{"compound": "orthorhombic BaNd2NiO5", "space_group": "Immm, No. 71", "method": "Boltzmann equation in r2SCAN+U", "remark": "without scattering by spins", "ratio of κ_ph along the most conductive direction to that along the least conductive (300 K, Boltzmann equation, r²SCAN+U)": 2.15, "lattice thermal conductivity along the least conductive direction at room temperature (BTE, r2SCAN+U) [W m⁻¹ K⁻¹]": 1.41, "directionally averaged κ_L at room temperature (BTE, r2SCAN+U) [W m⁻¹ K⁻¹]": 2.08, "orientationally averaged lattice contribution to the thermal conductivity for a crystallite size of 50 nm at room temperature (DFT+U, r2SCAN functional) [W m⁻¹ K⁻¹]": 1.8}
{"compound": "cubic Ca2Au6Si", "space_group": "Fm-3m, No. 225", "method": "Meep, on r2SCAN", "wire-grid polarisation extinction ratio for 365 nm light [dB]": 13.1, "pass-axis transmittance of the wire grid at 365 nm [%]": 57}
{"compound": "triclinic MgNb4VO12", "space_group": "P1, No. 1", "method": "r2SCAN+U", "shear modulus G [GPa]": 61, "E [GPa]": 153}
{"compound": "monoclinic FeSb4", "space_group": "C2/m, No. 12", "system": "nonmagnetic calculation", "method": "r²SCAN", "shear modulus G [GPa]": 51.5, "E [GPa]": 127}